Formula; System; Theory; Remark; E_B(Ir 4f7/2) (E_F = 0, calibrated to one experimental line) [eV]; Ir 4f7/2 core-level shift with respect to the substrate line [eV]
0.25 ML O(fcc)/Ir(111)-(2×2); "surface Ir atom (bonded to 9 Ir, and to Cl of the adsorbate; 1.2 Å below the adsorbate-free surface's top heavy atom; one of 3 alike) beside reacted GeCl4 (split into ClGe (on Ir) and 3 × Cl (on Ir)), coverage 0.98 per nm²"; RPBE ΔSCF on r²SCAN+rVV10 geometries; "its lab check passed, but had no case like this; other products may be lower"; 60.57; -0.24